Simulation summary

Q: What does r2SCAN with semicore states give for an O atom (bonded to 3 Ga at 1.85 to 1.93 Å) in low-density amorphous InGaZnO4 (5.53 g/cm³) (defect-free, melt-quenched sample 3) (remark: such values missed their lab check; a learned potential made the glass)?
A: The C_Q(¹⁷O) is 6.00 MHz.

Task: estimate the DFT-r2SCAN result for an O atom (bonded to 3 In; 2.45 Å from the defect) at an O vacancy holding two H (charge 0; as two H on metals; the missing O was bonded to 2 In and 2 Ga; nearest metals Ga at 1.7 Å, Ga at 2.2 Å, In at 2.4 Å, In at 2.4 Å and Zn at 3.6 Å) in amorphous multicomponent oxide with In, Ga and Zn cations in a mole ratio of 4:2:3 (remark: such values missed their lab check; a learned potential made the glass).
Answer: C_Q(¹⁷O) 5.86 MHz and electric-field-gradient (EFG) asymmetry η 0.16

Task: estimate the HSE06 on r2SCAN geometries result for an O atom (bonded to 2 In and 1 Zn; 3.38 Å from the defect) at an O vacancy (charge +2; the missing O was bonded to 3 In and 1 Zn; nearest metals Zn at 2.1 Å, In at 2.2 Å, In at 2.5 Å, In at 2.7 Å and Zn at 3.4 Å) in amorphous In-Zn mixed oxide with a molar In-to-Zn ratio of 1:1 (remark: such values missed their lab check; a learned potential made the glass).
Answer: C_Q(¹⁷O) 5.77 MHz

Task: estimate the DFT-r2SCAN result for an O atom (bonded to 4 In; 2.73 Å from the defect) at an O vacancy (charge 0; the missing O was bonded to 3 In and 1 Zn; nearest metals Zn at 1.8 Å, In at 1.9 Å, In at 2.1 Å, In at 2.2 Å and In at 3.6 Å) in amorphous multicomponent oxide with In, Ga and Zn cations in a mole ratio of 2:1:1 (remark: such values missed their lab check; a learned potential made the glass; includes a lasting rearrangement of the glass).
Answer: C_Q(¹⁷O) 4.18 MHz and electric-field-gradient (EFG) asymmetry η 0.88